Simulation summary

Sr2PtO3 (Pmm2), (010) surface | r2SCAN+rVV10 | γ_surf 0.9 J m-2
AcTe2 (P2_1/c, #14), (112) facet | r2SCAN+rVV10 | γ_surf 0.6 J m-2
Zr8N5 (P-4m2, #115), (201) facet | DFT (r2SCAN) | γ_surf 2.0 J m-2
Au2Y (I4/mmm, #139), (110) facet | DFT (r2SCAN) | γ_surf 1.0 J m-2